Q: What does HISS give for an O vacancy near the interface of nitrided SiO2 on the polar faces of 4H-SiC (0.9 Å into the amorphous SiO2 from interface 1, the Si face, (0001), of 4H-SiC against nitrided SiO2) (remark: one site in one model; shallow levels aren't counted)?
A: The stable charge state at the VBM of 4H-SiC is 2 e and the most stable charge state when EF lies at the CBM of 4H-SiC is 0.00 e.